A surface In atom (bonded to 3 O, and to F of the adsorbate; 0.7 Å below the adsorbate-free surface's top heavy atom) beside reacted NF3 (split into NO (with O from the slab, on O), F (on In and Zn) and 2 × F (on Ga)) on bare amorphous InGaZnO4 (coverage 0.86 per nm²) was studied in r2SCAN+rVV10 (remark: one small patch, and a learned potential made the glass; other products may be lower), where its shortest bond length In-O equals 1.95 Å, its longest bond length In-O equals 2.15 Å and its bond length In-F (to the adsorbate) equals 2.07 Å.